Calculated properties

monoclinic Al1 Cd4 In1 Mg12 Se18 Tl2 (Pm, no. 6) / r²SCAN / ΔHf: -1.14 eV/atom
tetragonal As2 Be4 Te3 Zn2 (I-4m2, no. 119) / r²SCAN / ΔHf: -0.30 eV/atom
hexagonal C4 Ga2 Nb5 (P63/mmc, no. 194) / r²SCAN / ΔHf: -0.58 eV/atom
orthorhombic ordered WSe1.5S0.5 (Pnma, no. 62) / r²SCAN / ΔHf: -0.69 eV/atom
Cs2ZnTiS4 (Fddd) / r²SCAN / ΔHf: -1.49 eV/atom
Nb5Re2Os (I4/mmm) / r²SCAN / ΔHf: -0.32 eV/atom
orthorhombic Al1 Ga4 La2 Lu1 O12 (Ibca, no. 73) / r²SCAN / ΔHf: -2.90 eV/atom
cubic Be3 Po4 Zn1 (P-43m, no. 215) / r²SCAN / ΔHf: -0.16 eV/atom
triclinic Ga8 Li5 Na1 Sb2 Te12 (P1, no. 1) / r²SCAN / ΔHf: -0.65 eV/atom
orthorhombic O3 Tl1 V1 (Pnma, no. 62) / r2SCAN+U+rVV10 / ΔHf: -1.94 eV/atom
cubic ordered SnTe0.25Se0.75 (P213, no. 198) / r2SCAN+rVV10 / ΔHf: -0.40 eV/atom
cubic Co3 Si1 (Fm-3m, no. 225), spin-unpolarized / r²SCAN / ΔHf: 0.07 eV/atom
hexagonal Hf11 N10 Sn2 (P-6m2, no. 187) / r²SCAN / ΔHf: -1.66 eV/atom
Pb3Bi24ThTe12Se12S4 (Cm) / r2SCAN+rVV10 / ΔHf: -0.40 eV/atom
hexagonal N9 Si4 Ta3 (P-6m2, no. 187) / r²SCAN / ΔHf: -1.21 eV/atom
Cs2TiAs2 (Ibam) / r2SCAN+rVV10 / ΔHf: -0.83 eV/atom
hexagonal Ba2 Cl2 K1 P1 (P63mc, no. 186) / r2SCAN+rVV10 / ΔHf: -2.07 eV/atom
tetragonal Ga3 Si5 Te8 Zr8 (P-4m2, no. 115) / r²SCAN / ΔHf: -0.72 eV/atom
monoclinic Ba5 O9 Sn2 (C2, no. 5) / r²SCAN / ΔHf: -2.63 eV/atom
rhombohedral Ce1 N2 Sm1 (R-3m, no. 166) / r²SCAN / ΔHf: -1.73 eV/atom
Li8HfO6 (P63cm) / r²SCAN / ΔHf: -2.32 eV/atom
monoclinic Al2 Ga1 N3 (Cc, no. 9) / r²SCAN / ΔHf: -1.30 eV/atom
Rb2Bi2Si3O12 (P213) / r²SCAN / ΔHf: -2.08 eV/atom
monoclinic C4 Pa1 Th3 (Cm, no. 8) / r²SCAN / ΔHf: -0.32 eV/atom
hexagonal C4 In3 Nb6 (P-6m2, no. 187) / r²SCAN / ΔHf: -0.55 eV/atom
hexagonal O9 Si4 Sr1 (P-6c2, no. 188) / r²SCAN / ΔHf: -3.08 eV/atom
KGe3P3 (C2/m) / r2SCAN+rVV10 / ΔHf: -0.23 eV/atom
CuAlF6 (C2/m) / r2SCAN+rVV10 / ΔHf: -2.66 eV/atom
cubic O7 Y2 Zr2 (Fd-3m, no. 227) / r²SCAN / ΔHf: -3.79 eV/atom [lab value: O7 Y2 Zr2 (Fm-3m): formation enthalpy -985.18 kcal/mol (298 K)]
monoclinic Gd1 Nb1 O6 Ti1 (P21/c, no. 14) / HSE / ΔHf: -3.23 eV/atom
rhombohedral Ba1 F6 Nb1 (R-3, no. 148) / r²SCAN / ΔHf: -3.66 eV/atom
orthorhombic Al1 Ge1 Te2 Th2 (Immm, no. 71) / r²SCAN / ΔHf: -0.99 eV/atom